{"compound": "Ga₂O₃", "space_group": "C2/m, #12", "system": "isostructural with β-Ga2O3, a > c > b, 104° between a and c, [100] tensile strain under uniaxial stress conditions", "method": "r²SCAN", "bond distance r_Ga–O (bond with the largest elongation, ε_tensile = 0%) [angstrom]": 2.016, "bond distance r_Ga–O (bond with the largest elongation, ε_tensile = 1%) [angstrom]": 2.030, "bond distance r_Ga–O (bond with the largest elongation, ε_tensile = 2.5%) [angstrom]": 2.051, "bond distance r_Ga–O (bond with the largest elongation, ε_tensile = 5%) [angstrom]": 2.102, "bond distance r_Ga–O (bond with the largest elongation, ε_tensile = 7.5%) [angstrom]": 2.171, "bond distance r_Ga–O (bond with the largest elongation, ε_tensile = 8.8%) [angstrom]": 2.227}